First-principles data

Within GGA-PBEsol, lanthanum yttrium nitride (LaYN$_{2}$) (P4/mmm) is found to have an enthalpy of mixing ΔH$_{mix}$ from the Fm$\bar{3}$m end members LaN and YN of 86.81 meV atom⁻¹.